First-principles data

GGA-PBEsol run on IrTi3 in Immm, neutral vacant Ti site (Va(Ti)) (site 1 of 2), periodic cell with 36 atoms finished: DOS within ~0.4 eV of EF = 1.079 states/eV per atom
AM05 run on Zn4RuSc2 in P4/nmm finished: DOS within ~0.4 eV of EF = 0.292 states/eV per atom
GGA-PBEsol run on MnFe7B8 in Cm finished: DOS within ~0.4 eV of EF = 0.740 states/eV per atom, spin polarization near the Fermi level = -62.40 %, largest local spin magnetic moment μ_spin = 1.661 Bohr magnetons, formation energy referenced to the Pnma phases of MnB and FeB = -2.578 meV/atom
HSE12s run on blue gold (In2Au), Hg incorporated on the Au sublattice (Hg(Au)), 1 of 8 replaced finished: DOS within ~0.4 eV of EF = 0.290 states/eV per atom
BLYP run on In5Ti2 in P4/mbm, Zr incorporated on the Ti sublattice (Zr(Ti)), dopant: Zr, 25% finished: DOS within ~0.4 eV of EF = 0.737 states/eV per atom
GGA-PBEsol run on Zr2HfCo6Si6 in I4/mmm, Bi incorporated on the Si sublattice (Bi(Si)) (site 1 of 3), dopant: Bi, 4.17% finished: DOS within ~0.4 eV of EF = 0.597 states/eV per atom
r²SCAN run on PtNi3Nb4Si8 in I-42m finished: DOS within ~0.4 eV of EF = 0.531 states/eV per atom, formation energy referenced to the P4/nmm phases of NbNiSi2 and NbPtSi2 = -3.043 meV/atom
optPBE-vdW run on RhAgF5 in C2/c, neutral vacant F site (Va(F)) (site 1 of 3), periodic cell with 28 atoms finished: DOS within ~0.4 eV of EF = 0.643 states/eV per atom, spin polarization near the Fermi level = -45.89 %, total magnetic moment per cell = 4.992 Bohr magnetons, largest local spin magnetic moment μ_spin = 0.843 Bohr magnetons